Simulation summary

[CCSD(T)//ωB97X-D3(BJ)] e + CrO → Cr+ + O- + e (ion-pair production, gas phase) (remark: not checked against measurements; some of this molecule's thresholds have a large triples correction): minimum energy thermochemically required for the reaction at 0 K = 9.97 eV